{"compound": "S4O12", "space_group": "P-421c", "system": "scheme: MBD, parts: molecules", "method": "HSE06+MBD (on r2SCAN+D4's structures)", "MBD-corrected HSE06 lattice energy E_latt [kJ mol⁻¹]": 73.8}